| Crystal | Space group | Case | Functional | Remark | Result | observed |
|---|---|---|---|---|---|---|
| Ca2TiSiO6 | P4/mmm | P4/mmm order with 33% unlike pairs | PBEsol | - | energy relative to the Fm-3m order 60.25 meV/atom | - |
| TiSc2SrO6 | R32 | - | SevenNet-l3i5 (machine-learned potential) | - | volume 12.9 Å³/atom | - |
| InYN2 | P4/nmm | uniaxial strain ε = -0.8% along [110] | HSE06@PBE | - | calculated band gap 1.69 eV | - |
| Zr2Ca3S4Te3 | I4mm | - | PBE | - | density 3.808 g/cm³; mean distance to the nearest neighbour 2.654 Å; lattice constant a 4.935 Å; lattice constant c 29.13 Å; mean distance from the Ca site to its first shell of neighbours 3.387 Å | - |
| MoZrS4 | P-6m2 | ε_biax = +2% in the (0001) plane | GFN1-xTB (tight binding) | doubtful: it relaxed to a cell whose proportions differ from the given one's by over 8% | volume 20.1 Å³/atom | - |
| ordered In1.5Ga0.5O3 | R3 | ε_biax = +1.2% in the (0001) plane | r²SCAN+D3(BJ) | - | calculated band gap 1.96 eV | - |
| ordered RuGe0.5Si0.5 | P2_1 | ε_biax = -2% in the (001) plane | PBEsol | - | longest distance from Ge to its first shell of neighbours 3.015 Å; strain normal to the (001) plane 2.492 % | - |
| Ti3SSe5 | P3m1 | - | PBEsol | doubtful: it includes the strain energy of another functional's geometry | formation energy -1.20 eV/atom | - |
| Co4ZrCaSi4 | C2/m | uniaxial strain ε = -1.5% along [010] | PBEsol | - | longest distance from Zr to its first shell of neighbours 3.080 Å; mean transverse strain 0.454 % | - |
| fcc copper | - | uniaxial strain ε = +0.8% along [110] | GFN1-xTB (tight binding) | - | energy relative to the unstrained cell 0.096 meV/atom; uniaxial stress, positive in tension 0.282 GPa | - |
| HfZrNbS6 | P3m1 | - | r²SCAN | doubtful: it includes the strain energy of another functional's geometry | formation energy -1.55 eV/atom | - |
| AlN | - | sheet | r²SCAN | - | hole mass (harmonic mean over directions) 1.484 m_e | - |
| Sn4InCuAu2 | P2/m | uniaxial strain ε = +1.5% along [100] | optB86b-vdW | - | density of states within about 0.2 eV of the Fermi level 0.431 states/eV per atom | - |
| ZrS2 | Fm-3m | - | PBEsol | - | mean Fermi velocity 3.202 10⁵ m/s; energy relative to the P42/nmc structure 55.57 meV/atom | - |
| Bi3SbTe6 | - | ultrathin sheet, +1.5% equibiaxial in-plane strain | PBEsol | doubtful | hole mass (harmonic mean over directions) 0.470 m_e | - |
| cubic Y2O3 | Ia-3 | - | PBE | - | formation energy -3.58 eV/atom | formation enthalpy = -1905.3 kJ/mol (298 K) |